Simulation summary

Compound & Method & Remark & Adsorption energy from the free atom (negative if bound) [eV] \\
\hline
single Ag adatom on the Au(111) surface & RPBE & the same calculation in r2SCAN+rVV10 missed its lab check on metal adatoms & -1.633 \\
single Ag atom adsorbed on Mo(110) at a biaxial strain of −1.5% & RPBE & the same calculation in r2SCAN+rVV10 missed its lab check on metal adatoms & -2.259 \\
single Cu adatom on the Al(111) surface whose outermost layer is one-quarter Sn & PBEsol & the same calculation in r2SCAN+rVV10 missed its lab check on metal adatoms; the adatom is metastable, as it's lower once it enters or rearranges the surface; the added element's arrangement is assumed & -3.348 \\
single Si adatom on the Rh(110) surface & r²SCAN+rVV10 & not checked against measurements; the slab's magnetism may be an artefact & -6.758 \\
single Nb adatom on the Ru(10-10) surface & PBEsol & the same calculation in r2SCAN+rVV10 missed its lab check on metal adatoms & -7.951 \\
single Zr adatom on the Ag(111) surface & RPBE & the same calculation in r2SCAN+rVV10 missed its lab check on metal adatoms & -2.492 \\
a single W adatom on Cu(100) with Ag in a quarter of its top layer & r²SCAN+rVV10 & this method missed its lab check on metal adatoms; the adatom is metastable, as it's lower once it enters or rearranges the surface; the added element's arrangement is assumed & -3.278 \\
Sb_1 on clean ZrN(100) & rev-vdW-DF2 & not checked against measurements; the program warned about an electronic state & -3.403 \\
Sb_1 on clean AlN(10-10) & HSE06+D3(BJ)//r²SCAN+rVV10 & not checked against measurements & -2.534 \\
single Co adatom on the Ta(110) surface whose outermost layer is one-quarter Ag & PBEsol & the same calculation in r2SCAN+rVV10 missed its lab check on metal adatoms; functionals disagree on its spin; the added element's arrangement is assumed & -5.273 \\
a single Au adatom on graphene under 1.5% of biaxial tension & rev-vdW-DF2 & the same calculation in r2SCAN+rVV10 missed its lab check on metal adatoms & -0.405 \\
a single Ag adatom on monolayer WSe2 under 1.5% of biaxial tension & HSE06+D3(BJ)//r²SCAN+rVV10 & the same calculation in r2SCAN+rVV10 missed its lab check on metal adatoms & -0.755 \\
single Ti adatom on the Re(0001) surface & PBEsol & the same calculation in r2SCAN+rVV10 missed its lab check on metal adatoms & -6.070 \\
single Y adatom on the W(100) surface & RPBE & the same calculation in r2SCAN+rVV10 missed its lab check on metal adatoms & -4.761 \\
Zn/1T-HfS2 monolayer (single adatom) & rev-vdW-DF2 & the same calculation in r2SCAN+rVV10 missed its lab check on metal adatoms & -0.165 \\
single Zr atom adsorbed on monolayer WS2 & rev-vdW-DF2 & the same calculation in r2SCAN+rVV10 missed its lab check on metal adatoms; a closer site of lower spin may have been missed; the adatom is metastable, as it's lower once it enters or rearranges the surface & -2.498 \\
isolated Mg adatom on F-passivated Si(111) with one F per top-layer Si atom & rev-vdW-DF2 & the same calculation in r2SCAN+rVV10 missed its lab check on metal adatoms; an idealized termination & -0.743 \\